DFT results

Task: estimate the r²SCAN result for Hf4ZrCo5 in P4/mmm.
Answer: μ<sub>0M</sub> 0.36 T and spin polarisation at the Fermi level 60 %

Task: estimate the r²SCAN result for Mn<sub>2</sub>Fe<sub>3</sub>Al<sub>4</sub> in #164.
Answer: μ<sub>0M</sub> 1.33 T and spin polarisation at the Fermi level -31 %

Q: What does r²SCAN give for YCr2Fe2 in I4/mmm?
A: The μ<sub>0M</sub> is 0.18 T and the spin polarisation at the Fermi level is 14 %.

Experimentally, FeNi4 (fcc, Fm-3m) has a saturation magnetisation of 1.01 T (290 K).
Q: What does r²SCAN give for FeNi<sub>4</sub> in #71?
A: The μ<sub>0M</sub> is 1.26 T and the spin polarisation at the Fermi level is -70 %.

Task: estimate the r²SCAN result for RhPd<sub>4</sub>In<sub>5</sub> in #123.
Answer: μ<sub>0M</sub> 0.012 T and spin polarisation at the Fermi level 4 %

Q: What does r²SCAN give for Na<sub>5</sub>PoO<sub>6</sub> in #12?
A: The μ<sub>0M</sub> is 0.075 T and the spin polarisation at the Fermi level is -99 %.

Q: What does r²SCAN give for Ti<sub>6</sub>Fe<sub>5</sub>Zn in #71?
A: The μ<sub>0M</sub> is 0.099 T and the spin polarisation at the Fermi level is -14 %.

Q: What does r2SCAN+U give for PaMo4O12 in I4/mmm?
A: The μ<sub>0M</sub> is 0.26 T and the spin polarisation at the Fermi level is 100 %.

Q: What does r²SCAN give for Mn<sub>4</sub>Pt<sub>15</sub>Zn in #123?
A: The μ<sub>0M</sub> is 0.71 T and the spin polarisation at the Fermi level is 21 %.

Task: estimate the r²SCAN result for LiCrN<sub>2</sub> in #33.
Answer: μ<sub>0M</sub> 0.27 T and spin polarisation at the Fermi level 100 %

Q: What does r²SCAN give for FeZn7 in Fm-3m?
A: The μ<sub>0M</sub> is 0.27 T and the spin polarisation at the Fermi level is -1 %.

Task: estimate the r²SCAN result for MnNi<sub>5</sub>Rh<sub>2</sub> in #55.
Answer: μ<sub>0M</sub> 1.10 T and spin polarisation at the Fermi level -51 %

Task: estimate the r²SCAN result for Rh<sub>5</sub>Pt<sub>7</sub> in #12.
Answer: μ<sub>0M</sub> 0.40 T and spin polarisation at the Fermi level 25 %

Task: estimate the r²SCAN result for monoclinic Fr2EuP2O7 in #15.
Answer: μ<sub>0M</sub> 0.38 T

Q: What does r2SCAN+rVV10 give for Cs<sub>3</sub>U<sub>3</sub>NpS<sub>8</sub> in #166?
A: The μ<sub>0M</sub> is 0.29 T and the spin polarisation at the Fermi level is 100 %.

Q: What does r2SCAN+rVV10 give for AgGa<sub>4</sub>Se<sub>7</sub> in #31?
A: The μ<sub>0M</sub> is 0.036 T and the spin polarisation at the Fermi level is -7 %.

Q: What does r²SCAN give for Cr<sub>2</sub>MnFe in #216?
A: The μ<sub>0M</sub> is 0.70 T and the spin polarisation at the Fermi level is 96 %.

Task: estimate the r²SCAN result for Eu<sub>4</sub>Mg<sub>3</sub>H<sub>14</sub> in #189.
Answer: μ<sub>0M</sub> 1.31 T

Q: What does r²SCAN give for YAl in Cmcm?
A: The μ<sub>0M</sub> is 0.065 T and the spin polarisation at the Fermi level is 29 %.

Task: estimate the r²SCAN result for W3MoCr4 in P4/mmm.
Answer: μ<sub>0M</sub> 0.036 T and spin polarisation at the Fermi level -28 %

Q: What does r²SCAN give for HfMn<sub>2</sub> in #166?
A: The μ<sub>0M</sub> is 0.53 T and the spin polarisation at the Fermi level is 34 %.

Task: estimate the r²SCAN result for Ni<sub>14</sub>PtSn in #38.
Answer: μ<sub>0M</sub> 0.61 T and spin polarisation at the Fermi level -69 %

Q: What does r2SCAN+rVV10 give for BaEuMgSb2 in Cmc21?
A: The μ<sub>0M</sub> is 0.48 T and the spin polarisation at the Fermi level is 90 %.

Q: What does r2SCAN+rVV10 give for La<sub>2</sub>YAs<sub>2</sub> in #127?
A: The μ<sub>0M</sub> is 0.053 T and the spin polarisation at the Fermi level is 40 %.